Simulation summary

compound & case & method & remark & result \\
\hline
one Cu atom filling a monovacancy 1.5 Å beneath the W(100) surface & - & rev-vdW-DF2 & this method missed its lab check on pure metals & substitution energy of Cu for W relative to bulk Cu and bulk W 1.41 eV; E_seg (vs. equivalent site 4.6 Å deep, negative when this site is preferred) -0.24 eV \\
one F atom filling a monovacancy 3.6 Å beneath the Cu(100) surface & - & r2SCAN+rVV10 on rescaled rev-vdW-DF2 geometries & the same calculation in rev-vdW-DF2 missed its lab check on pure metals & incorporation energy of F in place of Cu (F supplied by gaseous HF minus ½ H2, displaced atom going to crystalline Cu) 1.94 eV; E_seg (vs. equivalent site 5.4 Å deep, negative when this site is preferred) 0.06 eV \\
substitutional Ge at the Si site 1.9 Å below the Co/Si-terminated CoSi2(110) surface & - & RPBE on rescaled rev-vdW-DF2 geometries & the same calculation in rev-vdW-DF2 missed its lab check on pure metals & substitution energy of Ge for Si relative to bulk Ge and bulk Si 0.73 eV; E_seg (vs. equivalent site 3.8 Å deep, negative when this site is preferred) 0.00 eV \\
substitutional B at a lattice site 2.3 Å below the stepped Mo(321) surface & B moves off-site on relaxation & RPBE on rescaled rev-vdW-DF2 geometries & the same calculation in rev-vdW-DF2 missed its lab check on pure metals & substitutional impurity formation energy (μ_B set by gaseous BH3 minus 3/2 H2, μ_Mo by bulk solid Mo) 0.07 eV; E_seg (vs. equivalent site 4.0 Å deep, negative when this site is preferred) -1.08 eV \\
La on W's site in amorphous W2N & mean over sites & RPBE on r2SCAN geometries & not checked against measurements; a learned potential made the glass & formation energy of the substitutional atom, bulk La and W references 1.87 eV \\
N in place of one Ta atom 0.6 Å below the N-terminated ε-TaN(10-11) surface & N moves off-site on relaxation & r2SCAN+rVV10 on rescaled rev-vdW-DF2 geometries & the same calculation in rev-vdW-DF2 missed its lab check on pure metals; metastable, as the impurity lies over 1 eV lower away from the site & substitutional impurity formation energy (μ_N set by gaseous NH3 minus 3/2 H2, μ_Ta by bulk solid Ta) 3.27 eV \\
substitutional Hf at the Sc site 4.9 Å below the Al/Sc-terminated Al3Sc(111) surface & - & r2SCAN+rVV10 on rescaled rev-vdW-DF2 geometries & the same calculation in rev-vdW-DF2 missed its lab check on pure metals & substitution energy of Hf for Sc relative to bulk Hf and bulk Sc 0.10 eV \\
substitutional Al at the Co site 3.0 Å below the Co/Si-terminated CoSi(100) surface & - & rev-vdW-DF2 & this method missed its lab check on pure metals; the clean slab may be magnetic & formation energy of substitutional Al on the Co site, referenced to solid Al and ferromagnetic solid Co 1.24 eV \\
Ni_Al defect in the topmost plane of the Al-terminated (110) surface of Al3Ti & - & rev-vdW-DF2 & this method missed its lab check on pure metals & E_f(Ni_Al) referenced to solid Al and FM bulk Ni 0.57 eV; E_seg (vs. equivalent site 5.4 Å deep, negative when this site is preferred) 0.10 eV \\
substitutional V on the Ti site in amorphous TiN & average over sites & PBEsol on r2SCAN geometries & not checked against measurements; a learned potential made the glass & formation energy of the substitutional atom, bulk V and Ti references 1.22 eV \\
Zn substituting for one Si atom at a depth of 4.5 Å in Mo/Si-terminated tetragonal MoSi2(110) & - & rev-vdW-DF2 & this method missed its lab check on pure metals & substitution energy of Zn for Si relative to bulk Zn and bulk Si 1.19 eV \\
substitutional W at the Ni site 1.6 Å below the Ni/Si-terminated NiSi(010) surface & shortest axis b, longest axis c & BEEF-vdW on rescaled rev-vdW-DF2 geometries & the same calculation in rev-vdW-DF2 missed its lab check on pure metals & formation energy of substitutional W on the Ni site, referenced to solid W and ferromagnetic solid Ni 1.48 eV; E_seg (vs. equivalent site 5.0 Å deep, negative when this site is preferred) -0.61 eV \\
N in place of one Si atom in the top plane of the Si-terminated C49-TiSi2(021) surface & axes a < c < b, N relaxes off the site & RPBE on rescaled rev-vdW-DF2 geometries & the same calculation in rev-vdW-DF2 missed its lab check on pure metals; the real surface would probably be partly covered by its own adatoms & substitutional impurity formation energy (μ_N set by gaseous NH3 minus 3/2 H2, μ_Si by bulk solid Si) 0.44 eV; E_seg (vs. equivalent site 5.4 Å deep, negative when this site is preferred) -2.20 eV \\
substitutional Ga at a top-layer Al site of the Al-terminated θ-CuAl2(001) surface & - & rev-vdW-DF2 & this method missed its lab check on pure metals; run without spin, though it may be magnetic & substitutional impurity formation energy (μ_Ga set by gaseous GaH3 minus 3/2 H2, μ_Al by bulk solid Al) -1.62 eV; E_seg (vs. equivalent site 4.7 Å deep, negative when this site is preferred) -0.32 eV \\
Br in place of one Si atom in the top plane of the Si-terminated NiSi2(111) surface & Br relaxes off the site & r2SCAN+rVV10 on rescaled rev-vdW-DF2 geometries & the same calculation in rev-vdW-DF2 missed its lab check on pure metals; metastable, as the impurity lies lower away from the site & incorporation energy of Br in place of Si (Br supplied by gaseous HBr minus ½ H2, displaced atom going to crystalline Si) -0.02 eV; E_seg (vs. equivalent site 4.6 Å deep, negative when this site is preferred) -3.95 eV \\
one I atom filling a monovacancy 5.2 Å beneath the Rh(110) surface & - & BEEF-vdW on rescaled rev-vdW-DF2 geometries & the same calculation in rev-vdW-DF2 missed its lab check on pure metals & incorporation energy of I in place of Rh (I supplied by gaseous HI minus ½ H2, displaced atom going to crystalline Rh) 2.20 eV \\